Calculated properties

Crystal  Space group  Case  Functional  Remark  Vacuum work function [eV]
Pd₇Al₃  C2/m  (110) face, film 7.7 angstroms in thickness  DFT (r2SCAN)  -  4.52
Sc₅SeS₅  P-1  (010) face, film 16.4 angstroms in thickness  WC  -  3.56
Zr₆VGa₂  -  (10-10) film, thickness ≈ 13 Å, indices referred to the ordered cell, Sn substituted for the outermost Ga  DFT (r2SCAN)  -  3.82
Y₄PtIn₃  -  (110) film, thickness ≈ 10 Å, indices referred to the ordered cell, Lu substituted for the outermost Y  DFT (r2SCAN)  -  3.71
Ti₂Sn  I4/mmm  (001) face, film 18.0 angstroms in thickness  DFT-PBEsol  -  3.66
FeRh₂Al₈  -  (001) film, thickness ≈ 11 Å, indices referred to the ordered cell, Si substituted for the outermost Al  DFT (r2SCAN)  doubtful  4.40
IrCo₄Pt  P-3m1  (10-10) face, film 11.3 angstroms in thickness  hybrid DFT (HSE06)  -  4.61
Sr6SiSn2  P-62m  (10-10) surface, 22.4 Å film  DFT (LDA)  -  1.09
HfTiNbSn  -  (110) film, thickness of about 12 Å, with substitution of the outermost Sn by Pb  rev-vdW-DF2  -  4.56
HfNb2P  Cmcm  (010) surface, 14.7 Å film  hybrid DFT (HSE06)  -  3.70
Zr₄Ag₃  I4/mmm  (100) face, film 6.7 angstroms in thickness  DFT-PBEsol  -  3.56
Zr₂Ir  I4/mcm  (101) face, film 8.5 angstroms in thickness  DFT (r2SCAN)  -  3.73